| formula | case | functional | remark | result |
|---|---|---|---|---|
| tetragonal (P42/nmc) HfO2 with Al on 6.25% of the cation sites, Si on 3.12% of the cation sites and compensating vacancies on 1.56% of the O sites | stress-free, one quasi-random Hf29Al2SiO63 cell | r2SCAN+rVV10 | the tetragonal cell is distorted, and is tetragonal only on average | mean Bader charge on Al atoms 2.59 e; mean Bader charge on Hf atoms 2.73 e; mean Bader charge on Si atoms 3.31 e; mean Bader charge on O atoms -1.39 e |
| gallium-doped Al<sub>0.67</sub>Sc<sub>0.33</sub>N, hexagonal BN-like polymorph with planarity enforced, 16.7% cation-site doping | lattice-matched in plane to wurtzite (0001), biaxially strained by +3%, one SQS supercell (Al<sub>24</sub>Sc<sub>16</sub>Ga<sub>8</sub>N<sub>48</sub>) | r2SCAN+rVV10 | - | mean Bader charge on Al atoms 2.51 e; mean Bader charge on Sc atoms 1.87 e; mean Bader charge on Ga atoms 1.69 e; mean Bader charge on N atoms -2.16 e |
| monoclinic HfO<sub>2</sub>, space group P21/c, doped with aluminum (6.25% of cation sites) and containing 1.56% compensating oxygen vacancies | in-plane cell vectors of the polar phase's (111) plane scaled by -2% biaxial strain, own orientation of lowest energy, one special quasi-random Hf<sub>30</sub>Al<sub>2</sub>O<sub>63</sub> cell | r2SCAN+rVV10 | the monoclinic phase is strongly distorted | mean Bader charge on Al atoms 2.59 e; mean Bader charge on Hf atoms 2.72 e; mean Bader charge on O atoms -1.38 e |
| wurtzite AlN with O on 6.25% of the anion sites and compensating vacancies on 2.08% of the cation sites | (0001) film at -3% biaxial strain, Al47N45O3 cell | r2SCAN+rVV10 | - | mean Bader charge on Al atoms 2.51 e; mean Bader charge on N atoms -2.50 e; mean Bader charge on O atoms -1.75 e |
| wurtzite-structure AlN with 4.17% of its cation sites occupied by B | (0001) film, +1% epitaxial strain, one Al<sub>46</sub>B<sub>2</sub>N<sub>48</sub> SQS supercell | r2SCAN+rVV10 | - | mean Bader charge on Al atoms 2.50 e; mean Bader charge on B atoms 2.18 e; mean Bader charge on N atoms -2.48 e |
| cation-codoped polar orthorhombic Hf<sub>0.5</sub>Zr<sub>0.5</sub>O<sub>2</sub> containing Al (3.12% of cation sites) and Ta (3.12% of cation sites) | σ = 0, single SQS configuration, Hf<sub>15</sub>Zr<sub>15</sub>AlTaO<sub>64</sub> | r2SCAN+rVV10 | - | mean Bader charge on Al atoms 2.60 e; mean Bader charge on Hf atoms 2.73 e; mean Bader charge on Zr atoms 2.69 e; mean Bader charge on Ta atoms 3.04 e; mean Bader charge on O atoms -1.36 e |
| wurtzite-structure Al<sub>0.67</sub>Sc<sub>0.33</sub>N with 2.08% of its cation sites occupied by Y | σ = 0, single SQS configuration, Al<sub>31</sub>Sc<sub>16</sub>YN<sub>48</sub> | r2SCAN+rVV10 | - | mean Bader charge on Al atoms 2.49 e; mean Bader charge on Sc atoms 1.88 e; mean Bader charge on Y atoms 1.94 e; mean Bader charge on N atoms -2.28 e |
| wurtzite AlN with Be on 16.7% of the cation sites and Zr on 16.7% of the cation sites | stress-free, one quasi-random Al32Be8Zr8N48 cell | r2SCAN+rVV10 | - | mean Bader charge on Al atoms 2.49 e; mean Bader charge on Be atoms 1.73 e; mean Bader charge on Zr atoms 2.29 e; mean Bader charge on N atoms -2.33 e |
| rock salt Al0.83Sc0.17N with Y on 12.5% of the cation sites | stress-free, one quasi-random Al34Sc8Y6N48 cell | r2SCAN+rVV10 | - | mean Bader charge on Al atoms 2.52 e; mean Bader charge on Sc atoms 1.89 e; mean Bader charge on Y atoms 1.97 e; mean Bader charge on N atoms -2.34 e |
| zb-AlN:Mg,Hf with Mg on 8.33% and Hf on 8.33% of cation sites | σ = 0, single SQS configuration, Al<sub>40</sub>Mg<sub>4</sub>Hf<sub>4</sub>N<sub>48</sub> | r2SCAN+rVV10 | - | mean Bader charge on Al atoms 2.49 e; mean Bader charge on Hf atoms 2.29 e; mean Bader charge on Mg atoms 1.69 e; mean Bader charge on N atoms -2.40 e |
| rs-Al<sub>0.75</sub>Sc<sub>0.25</sub>N with 2.08 cation% Y | σ = 0, single SQS configuration, Al<sub>35</sub>Sc<sub>12</sub>YN<sub>48</sub> | r2SCAN+rVV10 | - | mean Bader charge on Al atoms 2.53 e; mean Bader charge on Sc atoms 1.89 e; mean Bader charge on Y atoms 1.95 e; mean Bader charge on N atoms -2.36 e |
| zinc blende AlN with Be on 12.5% of the cation sites and compensating vacancies on 4.17% of the N sites | stress-free, one quasi-random Al42Be6N46 cell | r2SCAN+rVV10 | - | mean Bader charge on Al atoms 2.48 e; mean Bader charge on Be atoms 1.72 e; mean Bader charge on N atoms -2.49 e |
| layered hexagonal AlN co-doped with 25 cat% Ca and 25 cat% Ti, held flat | σ = 0, single SQS configuration, Al<sub>24</sub>Ca<sub>12</sub>Ti<sub>12</sub>N<sub>48</sub> | r2SCAN+rVV10 | - | mean Bader charge on Al atoms 2.50 e; mean Bader charge on Ca atoms 1.41 e; mean Bader charge on Ti atoms 2.03 e; mean Bader charge on N atoms -2.11 e |
| wurtzite Al0.75Sc0.25N with O on 6.25% of the anion sites and compensating vacancies on 2.08% of the cation sites | (0001) film at +3% biaxial strain, one quasi-random Al35Sc12N45O3 cell | r2SCAN+rVV10 | - | mean Bader charge on Al atoms 2.49 e; mean Bader charge on Sc atoms 1.92 e; mean Bader charge on N atoms -2.34 e; mean Bader charge on O atoms -1.60 e |
| wurtzite AlN with B on 8.33% of the cation sites, with the dopants filling whole columns along c | stress-free, Al44B4N48 cell | r2SCAN+rVV10 | - | mean Bader charge on Al atoms 2.50 e; mean Bader charge on B atoms 2.21 e; mean Bader charge on N atoms -2.48 e |
| layered hexagonal (held flat) AlN with Zn on 25% of the cation sites and Zr on 25% of the cation sites | stress-free, one quasi-random Al24Zn12Zr12N48 cell | r2SCAN+rVV10 | - | mean Bader charge on Al atoms 2.51 e; mean Bader charge on Zn atoms 1.12 e; mean Bader charge on Zr atoms 2.31 e; mean Bader charge on N atoms -2.11 e |
| lutetium-doped AlN, hexagonal BN-like polymorph with planarity enforced, 33.3% cation-site doping | lattice-matched in plane to wurtzite (0001), biaxially strained by +1%, one SQS supercell (Al<sub>32</sub>Lu<sub>16</sub>N<sub>48</sub>) | r2SCAN+rVV10 | - | mean Bader charge on Al atoms 2.50 e; mean Bader charge on Lu atoms 1.90 e; mean Bader charge on N atoms -2.30 e |
| wurtzite-structure Al<sub>0.67</sub>Sc<sub>0.33</sub>N with 16.7% of its cation sites occupied by La | (0001) film, +1% epitaxial strain, one Al<sub>24</sub>Sc<sub>16</sub>La<sub>8</sub>N<sub>48</sub> SQS supercell | r2SCAN+rVV10 | - | mean Bader charge on Al atoms 2.48 e; mean Bader charge on Sc atoms 1.88 e; mean Bader charge on La atoms 1.81 e; mean Bader charge on N atoms -2.17 e |
| wurtzite AlN with Ca on 8.33% of the cation sites and Ti on 8.33% of the cation sites | (0001) film at 0% biaxial strain, one quasi-random Al40Ca4Ti4N48 cell | r2SCAN+rVV10 | - | mean Bader charge on Al atoms 2.49 e; mean Bader charge on Ca atoms 1.43 e; mean Bader charge on Ti atoms 2.05 e; mean Bader charge on N atoms -2.37 e |
| B-La co-doped wurtzite AlN with 12.5% B and 12.5% La on the cation sites | σ = 0, single SQS configuration, Al<sub>36</sub>B<sub>6</sub>La<sub>6</sub>N<sub>48</sub> | r2SCAN+rVV10 | - | mean Bader charge on Al atoms 2.49 e; mean Bader charge on La atoms 1.83 e; mean Bader charge on B atoms 2.26 e; mean Bader charge on N atoms -2.38 e |
| Ca-Ge co-doped wurtzite AlN with 8.33% Ca and 8.33% Ge on the cation sites | σ = 0, single SQS configuration, Al<sub>40</sub>Ca<sub>4</sub>Ge<sub>4</sub>N<sub>48</sub> | r2SCAN+rVV10 | - | mean Bader charge on Al atoms 2.49 e; mean Bader charge on Ca atoms 1.42 e; mean Bader charge on Ge atoms 2.05 e; mean Bader charge on N atoms -2.37 e |
| Mg-doped rocksalt Al<sub>0.67</sub>Sc<sub>0.33</sub>N with 18.8% cation substitution and charge-compensating vacancies on 6.25% of the nitrogen sites | σ = 0, single SQS configuration, Al<sub>23</sub>Sc<sub>16</sub>Mg<sub>9</sub>N<sub>45</sub> | r2SCAN+rVV10 | - | mean Bader charge on Al atoms 2.50 e; mean Bader charge on Sc atoms 1.87 e; mean Bader charge on Mg atoms 1.70 e; mean Bader charge on N atoms -2.28 e |
| zb-AlN:Zn,Ta with Zn on 8.33% and Ta on 4.17% of cation sites | σ = 0, single SQS configuration, Al<sub>42</sub>Zn<sub>4</sub>Ta<sub>2</sub>N<sub>48</sub> | r2SCAN+rVV10 | - | mean Bader charge on Al atoms 2.49 e; mean Bader charge on Ta atoms 2.49 e; mean Bader charge on Zn atoms 1.07 e; mean Bader charge on N atoms -2.37 e |
| polar orthorhombic (Pca21) Hf0.5Zr0.5O2 with Al on 6.25% of the cation sites and compensating vacancies on 1.56% of the O sites | clamped to the polar phase's (111) plane at 0% biaxial strain, in its own lowest orientation, one quasi-random Hf15Zr15Al2O63 cell | r2SCAN+rVV10 | - | mean Bader charge on Al atoms 2.59 e; mean Bader charge on Hf atoms 2.73 e; mean Bader charge on Zr atoms 2.69 e; mean Bader charge on O atoms -1.37 e |
| Ga-Gd co-doped wurtzite AlN with 12.5% Ga and 12.5% Gd on the cation sites | σ = 0, single SQS configuration, Al<sub>36</sub>Ga<sub>6</sub>Gd<sub>6</sub>N<sub>48</sub> | r2SCAN+rVV10 | - | mean Bader charge on Al atoms 2.49 e; mean Bader charge on Gd atoms 1.85 e; mean Bader charge on Ga atoms 1.63 e; mean Bader charge on N atoms -2.30 e |
| wurtzite Al0.75Sc0.25N with Ca on 8.33% of the cation sites and Zr on 8.33% of the cation sites | stress-free, one quasi-random Al28Sc12Zr4Ca4N48 cell | r2SCAN+rVV10 | - | mean Bader charge on Al atoms 2.49 e; mean Bader charge on Zr atoms 2.29 e; mean Bader charge on Sc atoms 1.89 e; mean Bader charge on Ca atoms 1.43 e; mean Bader charge on N atoms -2.23 e |
| gadolinium-doped AlN, hexagonal BN-like polymorph with planarity enforced, 16.7% cation-site doping | lattice-matched in plane to wurtzite (0001), biaxially strained by -1%, one SQS supercell (Al<sub>40</sub>Gd<sub>8</sub>N<sub>48</sub>) | r2SCAN+rVV10 | - | mean Bader charge on Al atoms 2.50 e; mean Bader charge on Gd atoms 1.86 e; mean Bader charge on N atoms -2.40 e |
| wurtzite-structure AlN with 16.7% of its cation sites occupied by Lu | (0001) film, 0% epitaxial strain, one Al<sub>40</sub>Lu<sub>8</sub>N<sub>48</sub> SQS supercell | r2SCAN+rVV10 | - | mean Bader charge on Al atoms 2.49 e; mean Bader charge on Lu atoms 1.93 e; mean Bader charge on N atoms -2.40 e |
| layered hexagonal AlN co-doped with 4.17 cat% Zn and 2.08 cat% Ta, held flat | σ = 0, single SQS configuration, Al<sub>45</sub>Zn<sub>2</sub>TaN<sub>48</sub> | r2SCAN+rVV10 | - | mean Bader charge on Al atoms 2.53 e; mean Bader charge on Zn atoms 1.16 e; mean Bader charge on Ta atoms 2.57 e; mean Bader charge on N atoms -2.47 e |
| dysprosium-doped zinc blende AlN, 8.33 at.% on the cation sublattice | σ = 0, single SQS configuration, Al<sub>44</sub>Dy<sub>4</sub>N<sub>48</sub> | r2SCAN+rVV10 | - | mean Bader charge on Al atoms 2.49 e; mean Bader charge on Dy atoms 1.85 e; mean Bader charge on N atoms -2.43 e |
| Ca-Zr co-doped wurtzite AlN with 25% Ca and 25% Zr on the cation sites | σ = 0, single SQS configuration, Al<sub>24</sub>Ca<sub>12</sub>Zr<sub>12</sub>N<sub>48</sub> | r2SCAN+rVV10 | - | mean Bader charge on Al atoms 2.48 e; mean Bader charge on Ca atoms 1.44 e; mean Bader charge on Zr atoms 2.25 e; mean Bader charge on N atoms -2.16 e |
| Ca-Si co-doped wurtzite AlN with 8.33% Ca and 8.33% Si on the cation sites | (0001) film, +3% epitaxial strain, one Al<sub>40</sub>Ca<sub>4</sub>Si<sub>4</sub>N<sub>48</sub> SQS supercell | r2SCAN+rVV10 | - | mean Bader charge on Al atoms 2.49 e; mean Bader charge on Ca atoms 1.44 e; mean Bader charge on Si atoms 3.10 e; mean Bader charge on N atoms -2.45 e |